We ran r2SCAN+rVV10 on CsScP2Se2S5 [C2] and found that its Sc quadrupolar coupling constant C_Q (absolute value) is 6.32 MHz, its position of the highest-frequency peak in the scandium NQR spectrum is 1.33 MHz, its V_zz at the P nucleus is 3.39 ×10²¹ V/m², its electric field gradient asymmetry η at the phosphorus nucleus is 0.16, its V_zz at the Se nucleus is 47.2 ×10²¹ V/m² and its electric field gradient asymmetry η at the selenium nucleus is 0.14.
When BiTiO3Cl [C2/m] is calculated with r2SCAN+rVV10, the Ti quadrupolar coupling constant C_Q (absolute value) is 12.3 MHz, the position of the highest-frequency peak in the titanium NQR spectrum is 2.61 MHz, the V_zz at the Cl nucleus is 3.70 ×10²¹ V/m², the electric field gradient asymmetry η at the chlorine nucleus is 0.45, the Cl quadrupolar coupling constant C_Q (absolute value) is 7.32 MHz and the position of the highest-frequency peak in the chlorine NQR spectrum is 3.78 MHz.
When TiFe6Ge [P4/mmm] is calculated with DFT-r2SCAN, the Ge quadrupolar coupling constant C_Q (absolute value) is 6.06 MHz and the position of the highest-frequency peak in the germanium NQR spectrum is 1.01 MHz.
We ran DFT-r2SCAN on Ca2ZnZrS5 [Cmc21] and found that its Zr quadrupolar coupling constant C_Q (absolute value) is 15.2 MHz and its position of the highest-frequency peak in the zirconium NQR spectrum is 4.40 MHz.
When SrZn2 [Imma] is calculated with DFT-r2SCAN, the Zn quadrupolar coupling constant C_Q (absolute value) is 5.51 MHz and the position of the highest-frequency peak in the zinc NQR spectrum is 1.53 MHz.
We ran r2SCAN+U on MgCoGeO4 [Imma] and found that its Co quadrupolar coupling constant C_Q (absolute value) is 122 MHz, its position of the highest-frequency peak in the cobalt NQR spectrum is 25.7 MHz, its V_zz at the Ge nucleus is -8.27 ×10²¹ V/m², its electric field gradient asymmetry η at the germanium nucleus is 0.39, its Ge quadrupolar coupling constant C_Q (absolute value) is 39.2 MHz and its position of the highest-frequency peak in the germanium NQR spectrum is 6.45 MHz.
When Ba2MnAlS5 [Cmc21] is calculated with r2SCAN+rVV10, the Al quadrupolar coupling constant C_Q (absolute value) is 5.84 MHz and the position of the highest-frequency peak in the aluminum NQR spectrum is 1.75 MHz.
We ran DFT-r2SCAN on ordered Zr2In0.5Al0.5 [C2/m] and found that its Al quadrupolar coupling constant C_Q (absolute value) is 7.72 MHz and its position of the highest-frequency peak in the aluminum NQR spectrum is 2.10 MHz.
We ran r2SCAN+U on LiMnVO4 [Cmcm] and found that its Mn quadrupolar coupling constant C_Q (absolute value) is 14.0 MHz, its position of the highest-frequency peak in the manganese NQR spectrum is 4.08 MHz, its V_zz at the V nucleus is 2.03 ×10²¹ V/m², its electric field gradient asymmetry η at the vanadium nucleus is 0.35, its V quadrupolar coupling constant C_Q (absolute value) is 2.55 MHz and its position of the highest-frequency peak in the vanadium NQR spectrum is 0.540 MHz.
When Hf6InN [R-3] is calculated with DFT-r2SCAN, the In quadrupolar coupling constant C_Q (absolute value) is 73.1 MHz, the position of the highest-frequency peak in the indium NQR spectrum is 12.2 MHz, the V_zz at the N nucleus is 0.75 ×10²¹ V/m², the electric field gradient asymmetry η at the nitrogen nucleus is 0.00, the N quadrupolar coupling constant C_Q (absolute value) is 0.369 MHz and the position of the highest-frequency peak in the nitrogen NQR spectrum is 0.277 MHz.
When Bi2CuNbO6 [P21/c] is calculated with DFT-r2SCAN, the Cu quadrupolar coupling constant C_Q (absolute value) is 62.1 MHz, the position of the highest-frequency peak in the copper NQR spectrum is 31.8 MHz, the V_zz at the Nb nucleus is 4.82 ×10²¹ V/m², the electric field gradient asymmetry η at the niobium nucleus is 1, the Nb quadrupolar coupling constant C_Q (absolute value) is 37.3 MHz and the position of the highest-frequency peak in the niobium NQR spectrum is 5.68 MHz.
When FePS [P21/c] is calculated with DFT-r2SCAN, the S quadrupolar coupling constant C_Q (absolute value) is 10.5 MHz and the position of the highest-frequency peak in the sulfur NQR spectrum is 5.54 MHz.
When Sr3N [P63/mcm] is calculated with r2SCAN+rVV10, the N quadrupolar coupling constant C_Q (absolute value) is 1.20 MHz and the position of the highest-frequency peak in the nitrogen NQR spectrum is 0.900 MHz.
We ran DFT-r2SCAN on La2MgSn [P4/mmm] and found that its Mg quadrupolar coupling constant C_Q (absolute value) is 4.87 MHz, its position of the highest-frequency peak in the magnesium NQR spectrum is 1.46 MHz, its V_zz at the Sn nucleus is -9.99 ×10²¹ V/m² and its electric field gradient asymmetry η at the tin nucleus is 0.00.
We ran DFT-r2SCAN on CaMg2Au4 [Immm] and found that its Mg quadrupolar coupling constant C_Q (absolute value) is 1.36 MHz and its position of the highest-frequency peak in the magnesium NQR spectrum is 0.393 MHz.
When Ca6Ge2O [P21/c] is calculated with DFT-r2SCAN, the O quadrupolar coupling constant C_Q (absolute value) is 0.300 MHz and the position of the highest-frequency peak in the oxygen NQR spectrum is 0.082 MHz.
We ran DFT-r2SCAN on Hf4CoPt [I422] and found that its Co quadrupolar coupling constant C_Q (absolute value) is 33.1 MHz and its position of the highest-frequency peak in the cobalt NQR spectrum is 7.08 MHz.
When BaAu2O4 [I41/a] is calculated with DFT-r2SCAN, the O quadrupolar coupling constant C_Q (absolute value) is 8.97 MHz and the position of the highest-frequency peak in the oxygen NQR spectrum is 2.45 MHz.
We ran r2SCAN+rVV10 on C20H28Na2O26Zn [C2/m] and found that its Zn quadrupolar coupling constant C_Q (absolute value) is 1.38 MHz and its position of the highest-frequency peak in the zinc NQR spectrum is 0.410 MHz.
When NaInNpCl6 [P-31c] is calculated with r2SCAN+U, the In quadrupolar coupling constant C_Q (absolute value) is 5.94 MHz, the position of the highest-frequency peak in the indium NQR spectrum is 0.989 MHz, the V_zz at the Cl nucleus is 5.22 ×10²¹ V/m², the electric field gradient asymmetry η at the chlorine nucleus is 0.61, the Cl quadrupolar coupling constant C_Q (absolute value) is 10.3 MHz and the position of the highest-frequency peak in the chlorine NQR spectrum is 5.46 MHz.
We ran DFT-r2SCAN on Li2SrGeS4 [I-42m] and found that its Sr quadrupolar coupling constant C_Q (absolute value) is 5.37 MHz, its position of the highest-frequency peak in the strontium NQR spectrum is 0.894 MHz, its V_zz at the Ge nucleus is 0.52 ×10²¹ V/m², its electric field gradient asymmetry η at the germanium nucleus is 0.00, its Ge quadrupolar coupling constant C_Q (absolute value) is 2.48 MHz and its position of the highest-frequency peak in the germanium NQR spectrum is 0.413 MHz.
When Y3PdCu2 [Cmmm] is calculated with DFT-r2SCAN, the Cu quadrupolar coupling constant C_Q (absolute value) is 2.80 MHz and the position of the highest-frequency peak in the copper NQR spectrum is 1.46 MHz.
When BaCaCu2Zn2 [P-3m1] is calculated with DFT-r2SCAN, the Ca quadrupolar coupling constant C_Q (absolute value) is 0.173 MHz, the position of the highest-frequency peak in the calcium NQR spectrum is 0.037 MHz, the V_zz at the Cu nucleus is 2.73 ×10²¹ V/m², the electric field gradient asymmetry η at the copper nucleus is 0.00, the Cu quadrupolar coupling constant C_Q (absolute value) is 14.5 MHz and the position of the highest-frequency peak in the copper NQR spectrum is 7.25 MHz.
We ran DFT-r2SCAN on Y3CoAl [C2/m] and found that its Al quadrupolar coupling constant C_Q (absolute value) is 3.63 MHz and its position of the highest-frequency peak in the aluminum NQR spectrum is 0.996 MHz.